SevenNet-l3i5 (machine-learned potential) gives BP (No. 194) (remark: doubtful: it relaxed to a cell whose proportions differ from the given one's by over 8%) an energy difference ΔE with respect to the zincblende phase of 1182 meV per atom.